compound, method, remark, result, lab value
Au(001) on top of baddeleyite-type ZrO₂(001), r2SCAN+rVV10 with HSE06 band edges, -, electron injection barrier 1.71 eV, "Au on ZrO2: Schottky barrier for electrons 3.5 eV (ALD film on (100) Si, internal photoemission)"
CdTe(001) covered by Ta, r2SCAN with HSE06 band edges, this method failed a lab check: a barrier's change between two contacts on one III–V crystal; this method failed a lab check: a barrier's change between two nitrides or other such compounds on Si or Ge, electron injection barrier 0.58 eV; hole injection barrier 0.66 eV, -
ZrSe₂/Mo₀.₇₅W₀.₂₅S₂ vdW heterojunction, r2SCAN+rVV10 with HSE06 band edges, this method failed a lab check: barrier for holes, valence band offset of the bottom layer with respect to the top layer -0.172 eV, -
MgAu(100)/ferroelectric orthorhombic ZrO₂(100) junction, r2SCAN+rVV10, -, closest atomic contact across the interface 1.99 Å; interface dipole -0.22 eV, -
hexagonal Si₃N₄(112̄0)/BaSiO₃(001) junction, r2SCAN+rVV10, -, work of separation 1.94 J/m2; closest atomic contact across the interface 1.68 Å; interface dipole 2.60 eV, -
ZnO(0001̄) covered by ScSe, r2SCAN with HSE06 band edges, this method failed its lab check, electron injection barrier -0.03 eV; hole injection barrier 2.53 eV, -
SnSe(100) [Pnma] grown on SrCaSi(001), r2SCAN+rVV10 with HSE06 band edges, -, valence band offset of the film with respect to the substrate -0.76 eV; conduction band offset of the film with respect to the substrate -0.61 eV, -
La₂Hf₂O₇(110)/Ag(111) junction, r2SCAN+rVV10, this method missed its lab check, out-of-plane ε_∞ of the film 4.33, -